| Compound | Space group | System | Functional | Result |
|---|---|---|---|---|
| tetragonal Zr2TiC3 | I4/mmm | vanadium incorporated on the Ti sublattice, 1 in 5 | r2SCAN meta-GGA | a 3.256 angstrom; c 13.70 angstrom; average nearest-neighbor distance at the 6-coordinate dopant site 2.231 angstrom; relative change in volume per atom -0.699 % |
| trigonal Ga5AlAsSb5 | P3m1 | - | r2SCAN meta-GGA | a 4.279 angstrom; c 21.17 angstrom |
| benitoite-type BaSi4O9 | - | point defect Se_Si (6-fold site), 1 in 8 | r2SCAN meta-GGA | a 6.617 angstrom; c 9.618 angstrom; average nearest-neighbor distance at the 6-coordinate dopant site 2.017 angstrom; relative change in volume per atom 5.944 % |
| MgMn2SnO6 | R3 | H substituting for O (site 1 of 2), 1 in 24 | HSE06 hybrid DFT | a 5.173 angstrom; c 14.08 angstrom; average nearest-neighbor distance at the 4-coordinate dopant site 2.181 angstrom; relative change in volume per atom 0.567 % |
| orthorhombic K2AgBi | Cmcm | point defect Sb_Bi, 1 in 8 | r2SCAN meta-GGA | a 10.61 angstrom; unit-cell parameter b 8.474 angstrom; c 6.348 angstrom; average nearest-neighbor distance at the 2-coordinate dopant site 2.706 angstrom; relative change in volume per atom -0.555 % |
| monoclinic Ca5Pt2 | C2/c | - | r2SCAN meta-GGA | a 16.12 angstrom; unit-cell parameter b 6.670 angstrom; c 7.623 angstrom; crystal density 4.828 g/cm³; average nearest-neighbor distance 2.907 angstrom; conventional unit cell angle β 97.47 degrees |
| Cu2Al2SeTe3 | C2 | I substituting for Te (site 1 of 2), 16.7% I | r2SCAN meta-GGA | a 13.16 angstrom; unit-cell parameter b 6.005 angstrom; c 5.989 angstrom; average nearest-neighbor distance at the 4-coordinate dopant site 2.801 angstrom; relative change in volume per atom 2.559 % |
| orthorhombic Mg2MnO3 | Immm | point defect Al_Mn, 1 in 6 | r2SCAN meta-GGA | a 2.997 angstrom; unit-cell parameter b 4.294 angstrom; c 9.068 angstrom; average nearest-neighbor distance at the 6-coordinate dopant site 1.978 angstrom; relative change in volume per atom -1.084 % |